DFT results

Ti-for-Si substitution at the (011) twin boundary of MnP-structure NiSi, 1.51 solutes per nm² of boundary by RPBE (remark: not checked against measurements; the solute's site lies off the boundary plane) -> most-stable-site segregation energy, bulk NiSi same-site reference, negative when bound 0.05 eV